[vdW-DF-cx] Ta4FeP (space group P4/mcc), +2.4% biaxial strain in the (001) plane, other dimensions held: density of states within about 0.4 eV of the Fermi level = 0.863 states/eV per atom
[OFR2] gold tin antimonide (AuSn2Sb3) (space group Cm, no. 8), Imm2 order: density of states within about 0.4 eV of the Fermi level = 0.203 states/eV per atom
[r2SCAN meta-GGA] intermetallic AuAgSn4 (space group Fd-3m, no. 227): density of states within about 0.4 eV of the Fermi level = 0.449 states/eV per atom, energy relative to the P4/mmm order = 0.567 meV/atom
[SCAN+rVV10] intermetallic MgScCuZn (space group F-43m, no. 216): density of states within about 0.4 eV of the Fermi level = 0.500 states/eV per atom
[GAM] intermetallic Ta5Ga3 (space group I4/mcm, no. 140), +1.6% biaxial strain in the (110) plane, other dimensions held: density of states within about 0.4 eV of the Fermi level = 0.617 states/eV per atom
[r2SCAN meta-GGA] ruthenium indium oxide (RuInO4) (space group P21/c, no. 14), -1.5% biaxial strain in the (001) plane: density of states within about 0.4 eV of the Fermi level = 0.227 states/eV per atom, spin polarisation near the Fermi level = 50.66 %, largest spin moment on one atom = 1.931 μB, energy relative to the unstrained cell = 4.892 meV/atom, mean in-plane stress, positive in tension = -4.191 GPa
[AM05] intermetallic CrGa (space group Pm-3m, no. 221), +1.6% uniaxial strain along [111]: density of states within about 0.4 eV of the Fermi level = 0.935 states/eV per atom, largest spin moment on one atom = 2.858 μB
[mBEEF] Mo3ReS6Te2 (space group Cm), at 4 GPa: density of states within about 0.4 eV of the Fermi level = 0.239 states/eV per atom
[r2SCAN meta-GGA] intermetallic CrPt2Al4 (space group R-3m, no. 166): density of states within about 0.4 eV of the Fermi level = 0.170 states/eV per atom, shear modulus (Hill average) = 90.85 GPa, Young's modulus (Hill average) = 228.6 GPa, elastic constant C11 = 295.0 GPa, elastic constant C12 = 108.2 GPa, elastic constant C13 = 76.55 GPa
[r²SCAN+D3(BJ)] calcium zinc titanium oxide (CaZnTi4O8) (space group Amm2, no. 38): density of states within about 0.4 eV of the Fermi level = 0.419 states/eV per atom
[r2SCAN meta-GGA] Nb12AlSi5C6 (space group P-62m, no. 189): density of states within about 0.4 eV of the Fermi level = 0.360 states/eV per atom
[r2SCAN meta-GGA] ZrMoSi (space group Pnma), -0.75% biaxial strain in the (001) plane: density of states within about 0.4 eV of the Fermi level = 0.435 states/eV per atom, energy relative to the unstrained cell = 2.411 meV/atom, mean in-plane stress, positive in tension = -2.928 GPa
[r2SCAN meta-GGA] intermetallic PdNi6Co3Sn2 (space group P-3m1, no. 164): density of states within about 0.4 eV of the Fermi level = 0.822 states/eV per atom, spin polarisation near the Fermi level = -45.68 %, largest spin moment on one atom = 2.080 μB
[HSE06 hybrid DFT] intermetallic FeNiCo16 (space group C2/m, no. 12): density of states within about 0.4 eV of the Fermi level = 0.229 states/eV per atom, spin polarisation near the Fermi level = -12.06 %, largest spin moment on one atom = 3.344 μB
[DFT (PBEsol)] Na3K3Zn2NiO6 (space group P31m) (remark: doubtful: the average over energy may be far from the value at the Fermi level itself, and can even change the other way): density of states within about 0.4 eV of the Fermi level = 0.365 states/eV per atom
[r2SCAN meta-GGA] Ta3VMn4Co8 (space group Pm-3m), +1.5% biaxial strain in the (111) plane: density of states within about 0.4 eV of the Fermi level = 0.462 states/eV per atom, spin polarisation near the Fermi level = 72.94 %, largest spin moment on one atom = 3.590 μB
[SG4] intermetallic Rh2Ni4In7Sn (space group Pm, no. 6): density of states within about 0.4 eV of the Fermi level = 0.670 states/eV per atom
[MGGAC] Nb2TaVPb4Sb4 (space group I4mm, no. 107): density of states within about 0.4 eV of the Fermi level = 0.388 states/eV per atom, spin polarisation near the Fermi level = -2.30 %, largest spin moment on one atom = 2.222 μB
[SCAN] aluminum tantalum carbide (Al2TaC2) (space group C2/m, no. 12), C2/m order: density of states within about 0.4 eV of the Fermi level = 0.287 states/eV per atom
[r2SCAN meta-GGA] Ge3Sn8C (space group P3m1, no. 156), +3% biaxial strain in the (0001) plane, other dimensions held: density of states within about 0.4 eV of the Fermi level = 0.155 states/eV per atom, energy relative to the unstrained cell = 17.31 meV/atom, mean in-plane stress, positive in tension = 3.121 GPa
[r2SCAN meta-GGA] MnSiN2 (space group R-3m), on the lattice of MnCN2: density of states within about 0.4 eV of the Fermi level = 0.249 states/eV per atom, largest spin moment on one atom = 3.617 μB
[HSE06 hybrid DFT] platinum palladium iridium silicide (PtPdIr6Si4) (space group Pm, no. 6): density of states within about 0.4 eV of the Fermi level = 0.348 states/eV per atom
[r2SCAN meta-GGA] intermetallic V6AlGa (space group P-4m2, no. 115), -1.5% biaxial strain in the (001) plane, other dimensions held: density of states within about 0.4 eV of the Fermi level = 1.173 states/eV per atom, spin polarisation near the Fermi level = -11.15 %, largest spin moment on one atom = 0.588 μB
[rev-vdW-DF2] GaBNSb (space group P3m1, no. 156), at 1.5 GPa: density of states within about 0.4 eV of the Fermi level = 0.152 states/eV per atom
[DFT-LDA] niobium arsenide (NbAs2) (space group Pa-3, no. 205): density of states within about 0.4 eV of the Fermi level = 1.314 states/eV per atom
[vdW-DF-cx] intermetallic CoIn2 (space group Fddd, no. 70), at 2.5 GPa: density of states within about 0.4 eV of the Fermi level = 0.915 states/eV per atom
[r²SCAN+SOC] Ag13In3 (space group Amm2), +2% uniaxial strain along [100], other dimensions held: density of states within about 0.4 eV of the Fermi level = 0.285 states/eV per atom
[r²SCAN+SOC] intermetallic W4ReMo3Sn4 (space group Amm2, no. 38), -1.5% biaxial strain in the (100) plane: density of states within about 0.4 eV of the Fermi level = 0.391 states/eV per atom
[HSEsol+SOC] molybdenum ruthenium silicide (MoRuSi) (space group Pnma, no. 62): density of states within about 0.4 eV of the Fermi level = 0.447 states/eV per atom
[r²SCAN+SOC] ZrNbMo2Cr4C4 (space group I4mm, no. 107), at 5 GPa: density of states within about 0.4 eV of the Fermi level = 0.589 states/eV per atom
[BLYP] intermetallic Zr2TiV6Mn3 (space group Immm, no. 71), +0.5% uniaxial strain along [001]: density of states within about 0.4 eV of the Fermi level = 1.078 states/eV per atom
[DFT (PBEsol)] Y5HfN6 (space group C2/m), at 10 GPa: density of states within about 0.4 eV of the Fermi level = 0.117 states/eV per atom